## Co4ZrP2 [P4_2/mnm, no. 136], (001) facet, t_film = 3.5 Å
DFT (r2SCAN) results
magnetic moment: 0.86 μB per atom

## NiCo6Rh [P4/mmm, no. 123]
DFT-PBEsol results
magnetic moment: 1.37 μB per atom

## NiCo4 [I4/m, no. 87]
r2SCAN+rVV10 results
magnetic moment: 1.61 μB per atom

## NiK3O2 [P4_2/mnm, no. 136], (100) facet, t_film = 6.0 Å
DFT (r2SCAN) results
magnetic moment: 0.17 μB per atom

## Rb2VCl3F [Immm], (100) surface, 4.2 Å film
DFT-PBEsol results
remark: not the ground state
magnetic moment: 0.43 μB per atom

## FeIr8 [I4/mmm]
DFT-PBEsol results
magnetic moment: 0.15 μB per atom

## Sn4MnTe5 [I4, no. 79], (110) facet, t_film = 6.9 Å
EV93 results
remark: not the ground state
magnetic moment: 0.50 μB per atom

## CuF3 [C2/m]
rVV10 results
magnetic moment: 0.50 μB per atom